First-principles data

vdW-DF2 gives monoclinic Br4 Cd1 K2 in C2/m (remark: doubtful) a hole mass (harmonic mean over directions) of 1.310 m_e.

PET-OMat-S (machine-learned potential) predicts that rhombohedral Rh3 Si1 Y2 in R-3m (remark: without LO-TO splitting) has a top optical phonon of 321 cm-1.